When the (110) facet of Fe3PtNi2 (space group P4/mmm, no. 123) (thickness t = 5.5 Å) is calculated with DFT-PBEsol, the DOS near EF (about ±0.2 eV) is 1.049 states/eV per atom and the maximum local spin moment is 3.068 μB.
When the point defect S_O in Ca4IrO6 (space group R-3c, no. 167) (1 in every 24 substituted) is calculated with hybrid DFT (HSE06), the calculated largest gap near EF is 1.917 eV, the calculated HOMO-LUMO gap is 1.248 eV, the M_tot per cell is 4 μB and the maximum local spin moment is 0.588 μB.
We ran rev-vdW-DF2 on In substituting for Mg in CaMg2Rh (space group Pnma) (1 in 16) and found that its DOS near EF (about ±0.4 eV) is 0.495 states/eV per atom.
We ran TASK on the (11-20) surface of BaSrMgPd (space group R3m) (6.9 Å film) and found that its E_vac − EF is 2.3 eV.
We ran DFT (r2SCAN) on the (11-20) facet of ordered ScTe0.5S0.5 (space group R3m, no. 160) (thickness t = 3.8 Å) and found that its DOS near EF (about ±0.2 eV) is 0.928 states/eV per atom.
We ran DFT-PBEsol on the point defect Cd_Na in Fr2NaRhF6 (space group Fm-3m, no. 225) (1 in every 4 substituted) and found that its calculated largest gap near EF is 0.404 eV and its calculated HOMO-LUMO gap is 0.000 eV.
When Sc4ZrAg (space group P4/mmm) is calculated with PET-OMat-S (machine-learned potential), the lowest zone-center optical phonon frequency (negative if imaginary) is 63.46 cm^-1.
We ran hybrid DFT (HSE06) on the neutral point defect V_Cl in KTlCl2 (space group P4/mmm, no. 123) (32-atom simulation cell, with respect to the elemental phases) (remark: doubtful: it includes the strain energy of another functional's geometry) and found that its defect formation enthalpy ΔHf is 3.8 eV.